First-principles data

r2SCAN+rVV10 and r2SCAN run on silver tungsten sulfide (#111) finished: mean polar LO phonon energy = 40 meV
r2SCAN+rVV10 and r2SCAN run on ordered Mg0.2Zn0.8Te (#156) finished: mean polar LO phonon energy = 27 meV
r2SCAN run on Zn3BeS4 (#121) finished: mean polar LO phonon energy = 47 meV
r2SCAN run on Ag3AsS4 (Pmn21) finished: mean polar LO phonon energy = 24 meV
r2SCAN run on Sr2PdF6 (#64) finished: mean polar LO phonon energy = 42 meV
r2SCAN run on TiGeO4 (I-4m2) finished: mean polar LO phonon energy = 94 meV
r2SCAN run on samarium molybdate (#15) finished: mean polar LO phonon energy = 57 meV
r2SCAN run on scandium carbodiimide (#12) finished: mean polar LO phonon energy = 68 meV
r2SCAN run on Zr3Ni4Bi2Sb2 (#121) finished: mean polar LO phonon energy = 30 meV
r2SCAN+rVV10 and r2SCAN run on RbBi2Br7 (#2) finished: mean polar LO phonon energy = 16 meV
r2SCAN+rVV10 and r2SCAN run on PbVO3Cl (#62) finished: mean polar LO phonon energy = 39 meV
r2SCAN run on Mg2Si (Fm-3m) finished: mean polar LO phonon energy = 44 meV
r2SCAN+rVV10 and r2SCAN run on antiperovskite Sr3PN (#221) finished: mean polar LO phonon energy = 35 meV
r2SCAN run on ordered BeSn0.5Si0.5P2 (#82) finished: mean polar LO phonon energy = 49 meV
r2SCAN run on SrYAgS3 (#11) finished: mean polar LO phonon energy = 34 meV
r2SCAN run on BiAu3O6 (#12) finished: mean polar LO phonon energy = 20 meV
r2SCAN run on zinc sulphide (#156) finished: mean polar LO phonon energy = 42 meV
r2SCAN run on platinum pyrophosphate (#14) finished: mean polar LO phonon energy = 99 meV
r2SCAN run on YNbRh2Bi2 (#31) finished: mean polar LO phonon energy = 25 meV
r2SCAN run on BaAg2SiS4 (#23) finished: mean polar LO phonon energy = 25 meV
r2SCAN run on ordered Sr0.5Ca1.5Ge (#26) finished: mean polar LO phonon energy = 21 meV
r2SCAN run on SrYCuS3 (#63) finished: mean polar LO phonon energy = 32 meV
r2SCAN run on MgGaAlS4 (#74) finished: mean polar LO phonon energy = 48 meV
r2SCAN+rVV10 and r2SCAN run on TlSmS2 (#166) finished: mean polar LO phonon energy = 29 meV